According to r2SCAN+rVV10, FrK3H4 in I4/mmm has a formation energy per atom of -0.25 eV per atom.
According to r2SCAN meta-GGA, Sc$_{2}$Ni$_{12}$As$_{7}$ in P$\bar{6}$, #174 has a formation energy per atom of -0.51 eV per atom.
At the r2SCAN meta-GGA level, Sc$_{12}$Co$_{6}$Zn in Im$\bar{3}$, #204 shows a formation energy per atom of -0.16 eV per atom.
According to r2SCAN meta-GGA, NbS in Cm, #8 has a formation energy per atom of -1.06 eV per atom.
According to r2SCAN meta-GGA, La$_{2}$Cu$_{4}$AsP$_{3}$ in P$\bar{4}$m2, #115 has a formation energy per atom of -0.78 eV per atom.
At the r2SCAN+rVV10 level, Tl$_{2}$TbDySe$_{4}$ in P2/m, #10 shows a formation energy per atom of -1.61 eV per atom.
According to r2SCAN+rVV10, UTe2Cl2 in C2/m, No. 12 has a formation energy per atom of -1.42 eV per atom.
According to r2SCAN+rVV10, NiCr$_{2}$Te$_{2}$ in Ibam, #72 has a formation energy per atom of -0.20 eV per atom.
According to r2SCAN meta-GGA, RaSc$_{2}$F$_{8}$ in C2/m, #12 has a formation energy per atom of -4.22 eV per atom.
At the r2SCAN+rVV10 level, Tl3Pu3SnS8 in R-3m shows a formation energy per atom of -1.28 eV per atom.
According to r2SCAN+rVV10, K$_{3}$Er$_{3}$ZrSe$_{8}$ in R$\bar{3}$m, #166 has a formation energy per atom of -1.95 eV per atom.
At the r2SCAN+rVV10 level, LiCSO$_{3}$F$_{3}$ in P2$_{1}$/c, #14 shows a formation energy per atom of -1.77 eV per atom.